DFT results

Calculations on O interstitial at the Σ27 boundary joining (1 -4 1) and (-11 -4 5) planes of two bcc W grains, asymmetric, misorientation 35.4° (site 2 of 88, sorted from most to least stable with an ML potential, 0.78 solute atoms nm⁻²) with RPBE (remark: not checked against measurements; the solute changed the boundary's structure) yield an impurity segregation energy from the most stable site in the tungsten bulk (negative if the impurity is bound) of -3.12 eV.